First-principles data

Task: estimate the DFT-r2SCAN result for LaNiPdSnSb in P4/nmm.
Answer: electronic DOS at the Fermi energy 0.42 per eV per atom

Q: What does DFT-r2SCAN give for HfTi$_5$Zn$_6$ in Immm?
A: The electronic DOS at the Fermi energy is 0.27 per eV per atom.